We ran PBEsol on the (110) surface plane of scandium yttrium nitride Sc₂YN₃ (I4/mmm) (film thickness 4.6 Å) and found that its mean distance to the closest neighbouring atom is 2.155 Å, its distance between the top and bottom atomic planes of the slab is 2.433 Å and its closest atom–atom distance is 2.081 Å.

We ran LDA on the rocksalt ZrN(001) surface (film thickness 9.2 Å) and found that its surface energy γ is 1.85 J m-2.